Calculated properties

ScCuSi (space group P$\bar{6}$2m) / DFT-r2SCAN (remark: doubtful) / phonon-limited resistivity at 300 K 29.1 μΩ cm
Hg$_{2}$Ga$_{2}$S$_{3}$Se (space group Cm), on the lattice of In2Ga2S3Se / r2SCAN+rVV10 / density of states within about 0.2 eV of the Fermi level 0.415 states/eV per atom
manganese fluorotitanate (MnTiF$_{6}$) (space group Fm$\bar{3}$m), +1% uniaxial strain along [111] / DFT-HSE06 / lowest optical phonon at the zone centre (negative if imaginary) 14.08 cm⁻¹
TaCo$_{5}$ (space group Cmmm) / DFT-r2SCAN / volume 11.7 Å³/atom
CaAu$_{2}$In (space group P4/mmm) / GAM (remark: without LO-TO splitting) / top optical phonon 187 cm-1
TiPt2In (space group Fm-3m), on the lattice of TiNi2In / DFT-r2SCAN / theoretical band gap 0.00 eV
SiSn (space group P3m1) / MS-B86bl / volume 27.6 Å³/atom
Ba$_{4}$BiTaO$_{8}$ (space group Cmmm) / DFT-r2SCAN / volume 17.8 Å³/atom
Rb$_{2}$CdBr$_{4}$ (space group I4/mmm), on the lattice of Rb2CrBr4 / MACE-MPA-0 (machine-learned potential) (remark: without LO-TO splitting) / top optical phonon 188 cm-1
TaAu$_{3}$ (space group P4/mmm) / PBEsol+SOC / density of states within about 0.2 eV of the Fermi level 0.541 states/eV per atom / mean Fermi velocity 6.491 10⁵ m/s
MgPbZnSnTe4 (space group P2/m), on the lattice of MgPbCdSnTe4 / DFT-r2SCAN / lowest optical phonon at the zone centre (negative if imaginary) -54.91 cm⁻¹
MoHf$_{2}$C$_{3}$ (space group P3m1) / DFT-PBEsol / elastic constant C33 295.1 GPa / elastic constant C44 33.21 GPa / Poisson's ratio (Hill average) 0.388 / longitudinal speed of sound in a polycrystal 5.162 km/s / transverse speed of sound in a polycrystal 2.205 km/s / elastic Debye temperature 304.8 K
Ra$_{4}$SO$_{3}$ (space group C2/m) / HISS / hole mass (harmonic mean over directions) 1.037 m_e / energy of mixing from RaO and RaS in the P63/mmc structure 85.63 meV/atom
TiRuFeGe (space group F$\bar{4}$3m) / TASK / theoretical smallest direct gap 0.360 eV
Sn$_{2}$HfSiO$_{8}$ (space group C2/m) / MGGAC / hole mass (harmonic mean over directions) 1.687 m_e
Mo3TiC2Ge2 (space group P3m1) / PET-OMat-S (machine-learned potential) / bulk modulus 200 GPa